{"compound": "Bi2Ti3Zr2", "space_group": "C2/m, monoclinic", "method": "DFT (r2SCAN)", "remark": "metallic, and in good metals electrons carry most of the heat", "B/G": 1.90, "compressional wave velocity [km/s]": 4.43, "S-wave velocity V_S [km/s]": 2.47, "average sound speed v_avg [km/s]": 2.75, "characteristic Debye temperature Θ [K]": 293, "κ_L,min [W/(m·K)]": 0.67}
{"compound": "ZrHg3Se2Br6", "space_group": "P2_1/c, monoclinic", "method": "r2SCAN+rVV10", "B/G": 2.32, "compressional wave velocity [km/s]": 2.48, "S-wave velocity V_S [km/s]": 1.30, "average sound speed v_avg [km/s]": 1.45, "characteristic Debye temperature Θ [K]": 139, "κ_L,min [W/(m·K)]": 0.29}
{"compound": "Sn4Mg4Sr3", "space_group": "Immm, orthorhombic", "method": "DFT (r2SCAN)", "remark": "metallic, and in good metals electrons carry most of the heat", "B/G": 1.27, "compressional wave velocity [km/s]": 4.39, "S-wave velocity V_S [km/s]": 2.72, "average sound speed v_avg [km/s]": 2.99, "characteristic Debye temperature Θ [K]": 292, "κ_L,min [W/(m·K)]": 0.59}
{"compound": "Zn3Ni12Nb", "space_group": "P4/mmm, tetragonal", "method": "DFT (r2SCAN)", "remark": "metallic, and in good metals electrons carry most of the heat", "B/G": 2.28, "compressional wave velocity [km/s]": 5.91, "S-wave velocity V_S [km/s]": 3.11, "average sound speed v_avg [km/s]": 3.48, "characteristic Debye temperature Θ [K]": 462, "κ_L,min [W/(m·K)]": 1.3}
{"compound": "Zn23Dy6", "space_group": "Fm-3m, cubic", "method": "DFT (r2SCAN)", "remark": "metallic, and in good metals electrons carry most of the heat", "B/G": 1.76, "compressional wave velocity [km/s]": 4.25, "S-wave velocity V_S [km/s]": 2.42, "average sound speed v_avg [km/s]": 2.69, "characteristic Debye temperature Θ [K]": 312, "κ_L,min [W/(m·K)]": 0.77}
{"compound": "AgPd2IrSc4", "space_group": "R-3m, rhombohedral", "method": "DFT (r2SCAN)", "remark": "metallic, and in good metals electrons carry most of the heat", "B/G": 2.66, "compressional wave velocity [km/s]": 4.77, "S-wave velocity V_S [km/s]": 2.39, "average sound speed v_avg [km/s]": 2.68, "characteristic Debye temperature Θ [K]": 304, "κ_L,min [W/(m·K)]": 0.77}
{"compound": "Ir5Mn", "space_group": "Cm, monoclinic", "method": "DFT (r2SCAN)", "remark": "metallic, and in good metals electrons carry most of the heat", "B/G": 2.12, "compressional wave velocity [km/s]": 5.00, "S-wave velocity V_S [km/s]": 2.69, "average sound speed v_avg [km/s]": 3.01, "characteristic Debye temperature Θ [K]": 371, "κ_L,min [W/(m·K)]": 0.99}
{"compound": "SnIn5Mg6", "space_group": "Immm, orthorhombic", "method": "DFT (r2SCAN)", "remark": "metallic, and in good metals electrons carry most of the heat", "B/G": 2.54, "compressional wave velocity [km/s]": 3.76, "S-wave velocity V_S [km/s]": 1.91, "average sound speed v_avg [km/s]": 2.14, "characteristic Debye temperature Θ [K]": 225, "κ_L,min [W/(m·K)]": 0.52}
{"compound": "Hf2Pd9Ga", "space_group": "P4/mmm", "method": "DFT (r2SCAN)", "remark": "metallic, and in good metals electrons carry most of the heat", "B/G": 2.30, "compressional wave velocity [km/s]": 4.87, "S-wave velocity V_S [km/s]": 2.55, "average sound speed v_avg [km/s]": 2.86, "characteristic Debye temperature Θ [K]": 342, "κ_L,min [W/(m·K)]": 0.90}
{"compound": "SrNiCu", "space_group": "P-6m2", "method": "DFT (r2SCAN)", "remark": "metallic, and in good metals electrons carry most of the heat", "B/G": 2.11, "compressional wave velocity [km/s]": 4.23, "S-wave velocity V_S [km/s]": 2.28, "average sound speed v_avg [km/s]": 2.54, "characteristic Debye temperature Θ [K]": 275, "κ_L,min [W/(m·K)]": 0.65}
{"compound": "Rh5Mg4Sc", "space_group": "P4/mmm, tetragonal", "method": "DFT (r2SCAN)", "remark": "metallic, and in good metals electrons carry most of the heat", "B/G": 2.00, "compressional wave velocity [km/s]": 5.51, "S-wave velocity V_S [km/s]": 3.02, "average sound speed v_avg [km/s]": 3.37, "characteristic Debye temperature Θ [K]": 406, "κ_L,min [W/(m·K)]": 1.1}
{"compound": "Pd3TiMg2", "space_group": "P4/mmm, tetragonal", "method": "DFT (r2SCAN)", "remark": "metallic, and in good metals electrons carry most of the heat", "B/G": 3.92, "compressional wave velocity [km/s]": 4.34, "S-wave velocity V_S [km/s]": 1.89, "average sound speed v_avg [km/s]": 2.14, "characteristic Debye temperature Θ [K]": 253, "κ_L,min [W/(m·K)]": 0.71}
{"compound": "Mn8TaZr3", "space_group": "Cm, monoclinic", "method": "DFT (r2SCAN)", "remark": "metallic, and in good metals electrons carry most of the heat", "B/G": 0.99, "compressional wave velocity [km/s]": 5.00, "S-wave velocity V_S [km/s]": 3.28, "average sound speed v_avg [km/s]": 3.59, "characteristic Debye temperature Θ [K]": 424, "κ_L,min [W/(m·K)]": 1.0}
{"compound": "Ag2IrBa4", "space_group": "C2/m, monoclinic", "method": "DFT (r2SCAN)", "remark": "metallic, and in good metals electrons carry most of the heat", "B/G": 1.99, "compressional wave velocity [km/s]": 2.48, "S-wave velocity V_S [km/s]": 1.36, "average sound speed v_avg [km/s]": 1.52, "characteristic Debye temperature Θ [K]": 133, "κ_L,min [W/(m·K)]": 0.25}
{"compound": "Rh3TiLa2P4", "space_group": "P-4m2, tetragonal", "method": "DFT (r2SCAN)", "remark": "metallic, and in good metals electrons carry most of the heat", "B/G": 2.20, "compressional wave velocity [km/s]": 5.62, "S-wave velocity V_S [km/s]": 2.99, "average sound speed v_avg [km/s]": 3.34, "characteristic Debye temperature Θ [K]": 383, "κ_L,min [W/(m·K)]": 0.96}
{"compound": "AgPtLa2", "space_group": "P2_1/m, monoclinic", "method": "DFT (r2SCAN)", "remark": "metallic, and in good metals electrons carry most of the heat", "B/G": 5.07, "compressional wave velocity [km/s]": 3.06, "S-wave velocity V_S [km/s]": 1.21, "average sound speed v_avg [km/s]": 1.37, "characteristic Debye temperature Θ [K]": 136, "κ_L,min [W/(m·K)]": 0.34}